DFT results

PdCsBr3(010) surface (C2/m) (d_slab = 10.7 Å) was studied in rev-vdW-DF2, where its theoretical smallest direct gap equals 1.374 eV. Within PET-OMAD-S (machine-learned potential), Cs2SnBr2Cl2I2 (Fmmm) is found to have a volume of 36.6 Å³ per atom. Within PBEsol, SnSrS2(010) surface (Cm) (d_slab = 5.9 Å) is found to have an ionization potential of 3.72 eV. Within r2SCAN, the (010) surface of BaAgBiS3 (P21/m) (8.2 Å film) is found to have a surface energy of 0.48 J/m².